eta-Ti3NiAl2O, neutral O vacancy (V_O), O-rich / DFT-r2SCAN / formation energy before relaxation 6.18 eV / change in total magnetic moment 0.0 μ_B
fct FePt(100) surface, half a layer of Fe termination above Pt / DFT-r2SCAN / E_vac − E_F 4.51 eV
Mn0.25Fe0.75Pd [P4/mmm], statistically disordered mixed crystal / DFT-r2SCAN / mixing enthalpy 40.7 meV/atom / regular-solution coefficient of the mixing energy 0.434 eV per shared site / net magnetic spin moment μ_spin 1.88 μB per atom / ρ 9.58 g/cm3 / relative volume of mixing ΔV_mix/V_Vegard 0.7 %
Au1 Na1 O2(100) surface [Cmcm], Au1 Na1 O2 termination above Au1 Na1 O2, from the bulk band edges / DFT-r2SCAN / valence band maximum below the vacuum level 5.35 eV